Simulation summary

| Crystal | System | Functional | Remark | Result |
|---|---|---|---|---|
| a free-standing (001) film of 6 cation layers cut from polar orthorhombic (Pca21) ZrO2 | polar axis c, with 1 × (O replaced by 2 Cl) on each face per 27 Å² cell, faces named by its polarization as cut | LDA on r2SCAN+rVV10 geometries | not checked against measurements; the film left that phase as it relaxed, and what it became depends on the search | excess energy normalised to surface area, averaged over both sides, taking the crystal and free HCl and H<sub>2</sub>O at 0 K as zero 0.871 J/m²; E<sub>form</sub> referenced to monoclinic P21/c bulk and free molecular HCl and H<sub>2</sub>O at 0 K 281.8 meV per cation; vacuum level step across the film (positive-polarization side minus negative-polarization side) -0.01 eV |
| vacuum-separated Hf<sub>0.5</sub>Zr<sub>0.5</sub>O<sub>2</sub> (011) slab containing 8 cation planes and constructed from the non-centrosymmetric orthorhombic structure (space group Pca2_1) | polar axis along c, alternating Hf and Zr planes, 3 HCl adsorbed per 37 Å² surface cell on each side | PBEsol on r2SCAN+rVV10 geometries | not checked against measurements; includes the effect of the field from its faces' net charge; it may have no barrier to the lower form; only metastable | surface excess energy per unit area relative to the parent crystal and gaseous HCl at 0 K, averaged over both sides 0.004 J/m²; relative energy ΔE taking the bulk m-phase (P21/c) and isolated HCl at 0 K as zero 56.3 meV per cation |